HSE06 on r2SCAN geometries run on amorphous In-Ga-Zn oxide (In:Ga:Zn = 5:1:6), O atom (bonded to 1 Ga and 3 Zn; 2.73 Å from the defect) at an O vacancy holding two H (charge +2; as one H on metal and a hydroxyl; the missing O was bonded to 2 In and 1 Ga; nearest metals Ga at 1.7 Å, In at 2.1 Å, Zn at 3.2 Å, In at 3.3 Å and Zn at 3.4 Å) (remark: such values missed their lab check; a learned potential made the glass) finished: nuclear quadrupole coupling constant C_Q of ¹⁷O = 4.46 MHz
RPBE//rev-vdW-DF2 run on *CH₃C(CH₃)OH → *CH₃C(CH₂)OH + *H over Ir(111) (remark: not checked against measurements) finished: ΔE_rxn (species adsorbed separately) = -0.21 eV